Simulation summary

BaCu2Sn2 [C2/m] by PBEsol → lowest optical phonon frequency at Γ (imaginary shown as negative) 84.12 1/cm